When gallium(II) oxide in Immm is calculated with LDA, the calculated E_gap is 1.74 eV.
We ran PBEsol on Zn4CdS3Se2 in R3m (remark: without LO-TO splitting) and found that its maximum zone-center phonon frequency (no LO-TO splitting) is 329 cm^-1.
When GaIn3Se2S2 in R3m (-1% (0001) biaxial strain) is calculated with r²SCAN+D3(BJ), the lowest zone-center optical phonon frequency (negative if imaginary) is 18.80 cm^-1.
We ran r2SCAN on Al4In2N3P3 in P3m1 and found that its lowest zone-center optical phonon frequency (negative if imaginary) is 54.24 cm^-1.
We ran r2SCAN on Cu2AgPS4 in Pmn2_1 and found that its E_form is -0.36 eV per atom.
When copper trifluoride in P6_322 is calculated with PET-MAD-S 1.6 (machine-learned potential), the lowest zone-center optical phonon frequency (negative if imaginary) is 164.9 cm^-1.
We ran rVV10 on CdI2-type platinic oxide and found that its cell volume per atom is 11.9 Å3/atom.
We ran r2SCAN on InTi7 in Fm-3m and found that its cell volume per atom is 17.7 Å3/atom.